Within r2SCAN+rVV10, YBiIrSe5 (P21/m, #11) is found to have a crystal density of 7.19 g/cm^3, an energy above the convex hull of competing phases of 60 meV atom⁻¹, an atomisation energy per atom of 4.42 eV per atom and a total density of states (TDOS) at EF of 0.05 per eV per atom.

Within DFT (r2SCAN), MgCoC (P3m1) is found to have an average volume per atom of 13.7 Å³/atom.

Fe2Co3Si (P-3m1, #164) (double counting: fixed, bands: r2scan, kelvin: 600) was studied in r2SCAN+DMFT at 600 K with a fixed double counting, paramagnetic, where its paramagnetic DMFT band gap equals 0.0 eV, its largest long-lived local moment along one axis in paramagnetic DMFT equals 2.48 μ_B and its largest DMFT instantaneous local moment m_inst along the spin quantisation axis equals 2.71 μ_B.

Within DFT (PBEsol), Nb2V4InSn(211) surface (P4/mmm, #123) is found to have a specific surface energy of 2.16 J m⁻².